Computed values

wurtzite ZnO with Li on 4.17% of the cation sites and Sc on 4.17% of the cation sites, stress-free, one quasi-random Zn44Li2Sc2O48 cell, uniform polarization reversal through the layered hexagonal structure
functional: LDA
remark: the same calculation in r2SCAN+rVV10 missed its lab check; real films switch at far lower fields
intrinsic coercive field from the path's steepest slope (forward): 15.3 MV/cm
intrinsic coercive field from the path's steepest slope (backward): 14.7 MV/cm

Zn/Si co-substituted wurtzite GaN with cation-site fractions of 16.7% Zn and 16.7% Si, uniform switching path through layered-hexagonal, (0001) film, ε$_{biax}$ = +2%, one quasirandom Ga$_{32}$Zn$_8$Si$_8$N$_{48}$ cell
functional: r2SCAN
remark: the same calculation in r2SCAN+rVV10 missed its lab check; real films switch at far lower fields
intrinsic coercive field from the path's steepest slope (forward): 39.8 MV/cm
intrinsic coercive field from the path's steepest slope (backward): 40.2 MV/cm

Pca2_1 HfO$_2$:Ca with 3.12% Ca on the cation sublattice and 1.56% compensating plus 3.12% uncompensated V_O on the O sublattice, zero stress, one Hf$_{31}$CaO$_{61}$ SQS supercell, coherent switching, oxygen moving across the cation planes, Pbcm pathway
functional: r2SCAN
remark: the same calculation in r2SCAN+rVV10 missed its lab check; real films switch at far lower fields
intrinsic coercive field from the path's steepest slope (forward): 19.0 MV/cm
intrinsic coercive field from the path's steepest slope (backward): 18.0 MV/cm

Li/Zr co-substituted wurtzite GaN with cation-site fractions of 12.5% Li and 25% Zr, fully relaxed, one Ga$_{30}$Zr$_{12}$Li$_6$N$_{48}$ SQS, uniform switching through the layered hexagonal (P6_3/mmc) structure
functional: LDA
remark: the same calculation in r2SCAN+rVV10 missed its lab check; real films switch at far lower fields
intrinsic coercive field from the path's steepest slope (forward): 13.1 MV/cm
intrinsic coercive field from the path's steepest slope (backward): 14.2 MV/cm

polar o-Hf$_{0.5}$Zr$_{0.5}$O$_2$ with 3.12% of the cations replaced by Be and 1.56% of the O sites left vacant as compensation, (111) thin film, in-plane biaxial strain +2%, one Zr$_{16}$Hf$_{15}$BeO$_{63}$ quasirandom supercell, homogeneous ferroelectric switching along the Pbcm path in which O²⁻ penetrates the cation planes
functional: LDA
remark: the same calculation in r2SCAN+rVV10 missed its lab check; real films switch at far lower fields
intrinsic coercive field from the path's steepest slope (forward): 16.0 MV/cm
intrinsic coercive field from the path's steepest slope (backward): 15.5 MV/cm

Mg/Hf co-substituted wurtzite Al$_{0.67}$Sc$_{0.33}$N with cation-site fractions of 4.17% Mg and 4.17% Hf, fully relaxed, one Al$_{28}$Sc$_{16}$Hf$_2$Mg$_2$N$_{48}$ SQS, uniform switching through the layered hexagonal (P6_3/mmc) structure
functional: LDA
remark: the same calculation in r2SCAN+rVV10 missed its lab check; probably an upper bound; real films switch at far lower fields
intrinsic coercive field from the path's steepest slope (forward): 5.0 MV/cm
intrinsic coercive field from the path's steepest slope (backward): 3.6 MV/cm

wurtzite GaN with Mg on 16.7% of the cation sites and Si on 16.7% of the cation sites, (0001) film at -2% biaxial strain, one quasi-random Ga32Mg8Si8N48 cell, uniform polarization reversal through the layered hexagonal structure
functional: r2SCAN
remark: the same calculation in r2SCAN+rVV10 missed its lab check; real films switch at far lower fields
intrinsic coercive field from the path's steepest slope (forward): 52.8 MV/cm
intrinsic coercive field from the path's steepest slope (backward): 53.5 MV/cm

polar o-Hf$_{0.5}$Zr$_{0.5}$O$_2$ with 6.25% of the cations replaced by Lu and 1.56% of the O sites left vacant as compensation, (111) thin film, in-plane biaxial strain -2%, one Hf$_{15}$Zr$_{15}$Lu$_2$O$_{63}$ quasirandom supercell, homogeneous ferroelectric switching along the Pbcm path in which O²⁻ penetrates the cation planes
functional: LDA
remark: the same calculation in r2SCAN+rVV10 missed its lab check; real films switch at far lower fields
intrinsic coercive field from the path's steepest slope (forward): 17.6 MV/cm
intrinsic coercive field from the path's steepest slope (backward): 17.7 MV/cm

polar orthorhombic (Pca21) ZrO2 with La on 6.25% of the cation sites and Cl on 3.12% of the anion sites, stress-free, one quasi-random Zr30La2O62Cl2 cell, uniform polarization reversal through the tetragonal structure
functional: r2SCAN
remark: the same calculation in r2SCAN+rVV10 missed its lab check; real films switch at far lower fields
intrinsic coercive field from the path's steepest slope (forward): 11.3 MV/cm
intrinsic coercive field from the path's steepest slope (backward): 13.9 MV/cm

polar orthorhombic (Pca21) Hf0.5Zr0.5O2 with S on 1.56% of the anion sites, stress-free, one quasi-random Hf16Zr16O63S cell, uniform polarization reversal through the tetragonal structure
functional: PBEsol
remark: the same calculation in r2SCAN+rVV10 missed its lab check; real films switch at far lower fields
intrinsic coercive field from the path's steepest slope (forward): 14.1 MV/cm
intrinsic coercive field from the path's steepest slope (backward): 13.9 MV/cm

wurtzite GaN with Be on 12.5% of the cation sites and Si on 12.5% of the cation sites, stress-free, one quasi-random Ga36Be6Si6N48 cell, uniform polarization reversal through the layered hexagonal structure
functional: LDA
remark: the same calculation in r2SCAN+rVV10 missed its lab check; real films switch at far lower fields
intrinsic coercive field from the path's steepest slope (forward): 38.6 MV/cm
intrinsic coercive field from the path's steepest slope (backward): 38.8 MV/cm

polar orthorhombic (Pca21) Hf0.5Zr0.5O2 with Mg on 6.25% of the cation sites and compensating vacancies on 3.12% of the O sites, (111) film at 0% biaxial strain, one quasi-random Hf15Zr15Mg2O62 cell, uniform polarization reversal with oxygen crossing the cation planes, through Pbcm
functional: LDA
remark: the same calculation in r2SCAN+rVV10 missed its lab check; real films switch at far lower fields
intrinsic coercive field from the path's steepest slope (forward): 20.5 MV/cm
intrinsic coercive field from the path's steepest slope (backward): 16.4 MV/cm

La/Nb co-substituted Pca2₁ HfO$_2$ (La on 6.25% of cation sites, Nb on 6.25% of cation sites), Hf$_{28}$La$_2$Nb$_2$O$_{64}$ SQS (one configuration), (001) film strained biaxially by 0%, collective polarization reversal with role reversal of polar and spacer layers
functional: r2SCAN
remark: the same calculation in r2SCAN+rVV10 missed its lab check; real films switch at far lower fields
intrinsic coercive field from the path's steepest slope (forward): 12.8 MV/cm
intrinsic coercive field from the path's steepest slope (backward): 26.4 MV/cm

Mg/W co-substituted Pca2₁ HfO$_2$ (Mg on 3.12% of cation sites, W on 3.12% of cation sites), zero stress, single Hf$_{30}$MgWO$_{64}$ SQS cell, homogeneous polarization switching with polar and spacer layers interchanged
functional: PBEsol
remark: the same calculation in r2SCAN+rVV10 missed its lab check; real films switch at far lower fields
intrinsic coercive field from the path's steepest slope (forward): 13.3 MV/cm
intrinsic coercive field from the path's steepest slope (backward): 13.1 MV/cm

polar orthorhombic (Pca21) ZrO2, (011) film at 0% biaxial strain, uniform polarization reversal with the polar and spacer layers swapping roles
functional: r2SCAN+rVV10
remark: this method missed its lab check; real films switch at far lower fields
intrinsic coercive field from the path's steepest slope (forward): 10.4 MV/cm
intrinsic coercive field from the path's steepest slope (backward): 10.4 MV/cm

wurtzite-structure AlN with 6.25% cation-site occupancy by hafnium and 2.08% charge-compensating metal-site vacancies, uniform switching path through layered-hexagonal, (0001) film, ε$_{biax}$ = 0%, one quasirandom Al$_{44}$Hf$_3$N$_{48}$ cell
functional: r2SCAN
remark: the same calculation in r2SCAN+rVV10 missed its lab check; real films switch at far lower fields
intrinsic coercive field from the path's steepest slope (forward): 29.9 MV/cm
intrinsic coercive field from the path's steepest slope (backward): 30.0 MV/cm

polar orthorhombic (Pca21) ZrO2 with La on 6.25% of the cation sites and compensating vacancies on 1.56% of the O sites, (001) film at +1% biaxial strain, one quasi-random Zr30La2O63 cell, uniform polarization reversal through the tetragonal structure
functional: LDA
remark: the same calculation in r2SCAN+rVV10 missed its lab check; the tetragonal structure is distorted; real films switch at far lower fields
intrinsic coercive field from the path's steepest slope (forward): 13.9 MV/cm
intrinsic coercive field from the path's steepest slope (backward): 9.0 MV/cm

ZrO$_2$ (polar orthorhombic, No. 29) doped with Sc on 3.12% of cation sites and Cl on 1.56% of anion sites, stress-free, one Zr$_{31}$ScO$_{63}$Cl SQS, homogeneous ferroelectric reversal along the tetragonal-mediated path
functional: r2SCAN+rVV10
remark: this method missed its lab check; real films switch at far lower fields
intrinsic coercive field from the path's steepest slope (forward): 10.0 MV/cm
intrinsic coercive field from the path's steepest slope (backward): 11.0 MV/cm

Be/Ti co-substituted wurtzite GaN with cation-site fractions of 4.17% Be and 4.17% Ti, fully relaxed, one Ga$_{44}$Be$_2$Ti$_2$N$_{48}$ SQS, uniform switching through the layered hexagonal (P6_3/mmc) structure
functional: LDA
remark: the same calculation in r2SCAN+rVV10 missed its lab check; real films switch at far lower fields
intrinsic coercive field from the path's steepest slope (forward): 36.2 MV/cm
intrinsic coercive field from the path's steepest slope (backward): 35.3 MV/cm

polar o-HfO$_2$ with 6.25% of the cations replaced by Ca and 3.12% of the O sites left vacant as compensation, biaxially strained (+2%) (111) film, single Hf$_{30}$Ca$_2$O$_{62}$ SQS, coherent polarization reversal through the tetragonal structure
functional: LDA
remark: the same calculation in r2SCAN+rVV10 missed its lab check; the tetragonal structure is distorted; real films switch at far lower fields
intrinsic coercive field from the path's steepest slope (forward): 10.6 MV/cm
intrinsic coercive field from the path's steepest slope (backward): 6.4 MV/cm

HfO$_2$ (orthorhombic, Pca21, polar) with 3.12% of the anions replaced by N and 3.12% by H, uniform P → −P switching, O through the cation planes via Pbcm, unstressed Hf$_{32}$O$_{60}$N$_2$H$_2$ cell
functional: r2SCAN+rVV10
remark: this method missed its lab check; real films switch at far lower fields
intrinsic coercive field from the path's steepest slope (forward): 18.9 MV/cm
intrinsic coercive field from the path's steepest slope (backward): 18.8 MV/cm

polar orthorhombic (Pca21) HfO2 with Mg on 6.25% of the cation sites and compensating vacancies on 3.12% of the O sites, (111) film at +2% biaxial strain, one quasi-random Hf30Mg2O62 cell, uniform polarization reversal through the tetragonal structure
functional: r2SCAN+rVV10
remark: this method missed its lab check; the tetragonal structure is distorted; real films switch at far lower fields
intrinsic coercive field from the path's steepest slope (forward): 12.9 MV/cm
intrinsic coercive field from the path's steepest slope (backward): 13.4 MV/cm

polar o-HfO$_2$ with 6.25% of the cations replaced by Sc and 1.56% of the O sites left vacant as compensation, biaxially strained (0%) (111) film, single Hf$_{30}$Sc$_2$O$_{63}$ SQS, coherent polarization reversal through the tetragonal structure
functional: PBEsol
remark: the same calculation in r2SCAN+rVV10 missed its lab check; real films switch at far lower fields
intrinsic coercive field from the path's steepest slope (forward): 15.7 MV/cm
intrinsic coercive field from the path's steepest slope (backward): 14.7 MV/cm

polar o-Hf$_{0.75}$Zr$_{0.25}$O$_2$ with 6.25% of the cations replaced by La and 1.56% of the O sites left vacant as compensation, stress-free, one Hf$_{23}$Zr$_7$La$_2$O$_{63}$ SQS, homogeneous ferroelectric reversal along the tetragonal-mediated path
functional: r2SCAN+rVV10
remark: this method missed its lab check; the tetragonal structure is distorted; real films switch at far lower fields
intrinsic coercive field from the path's steepest slope (forward): 17.8 MV/cm
intrinsic coercive field from the path's steepest slope (backward): 8.7 MV/cm